Simulation summary

We ran r2SCAN+SOC on Ti2WAl9 (space group #69) (remark: doubtful: it includes the strain energy of another functional's geometry) and found that its energy of mixing from TiAl3 and WAl3 in the I4/mmm structure is -41.49 meV/atom.